DFT results

amorphous multicomponent oxide with In, Ga and Zn cations in a mole ratio of 3:2:1, O atom (neighbours Zn at 1.96 Å (which has 3 O), In at 2.12 Å (5 O), In at 2.25 Å (5 O), In at 2.26 Å (6 O); 2.36 Å from the defect) at an O vacancy holding one H (charge 0; as H on metal; the missing O was bonded to 1 In, 1 Ga and 2 Zn; nearest metals Zn at 1.9 Å, Ga at 1.9 Å, Zn at 2.4 Å, In at 2.4 Å and Ga at 2.6 Å) by r2SCAN (remark: not checked against measurements; a learned potential made the glass; this form is never the stable one in HSE06) => isotropic ¹⁷O hyperfine coupling -33.4 MHz, principal ¹⁷O hyperfine value (smallest in size) -22.9 MHz, principal ¹⁷O hyperfine value (middle in size) -23.1 MHz, principal ¹⁷O hyperfine value (largest in size) -54.1 MHz
the gas-phase oxidative addition Ru(cymene) + H2S → RuH(cymene)(SH), cymene: p-cymene by PW6B95-D3(BJ)//ωB97X-D3(BJ) (ωB97X-V for some structures) (remark: the same calculation in ωB97M-V missed its lab check on activation energies) => activation enthalpy at 298 K (from separated reactants, triplet path) -85.5 kJ/mol
the gas-phase protolysis SiCl4 + HBr → SiBrCl3 + HCl by PW6B95-D3(BJ)//ωB97X-D3(BJ) => reaction enthalpy at 298 K 6.4 kJ/mol
amorphous multicomponent oxide with In, Ga and Zn cations in a mole ratio of 2:1:3, In atom (bonded to 6 O at 2.08 to 2.30 Å), sample 6, generated by quenching, no defect introduced by HSE06 on r²SCAN geometries (remark: such values missed their lab check, which had only other elements; a learned potential made the glass) => quadrupole coupling C_Q of ¹¹⁵In -260 MHz